First-principles data

Q: What does r2SCAN meta-GGA give for cubic YMn2H6 (space group F-43m)?
A: The bulk modulus is 96 GPa.

Q: What does r2SCAN meta-GGA give for La2Ga3AlN6 (space group P1)?
A: The net magnetic moment μ is 0.0 Bohr magnetons per atom.

Task: estimate the r2SCAN+rVV10 result for GeBr2 (space group Cmcm).
Answer: ΔHf -0.5 eV atom⁻¹

Q: What does r2SCAN+rVV10 give for Rb2BrCl5 (space group P21/m)?
A: The shear modulus G is 6 GPa and the Young's modulus is 16 GPa.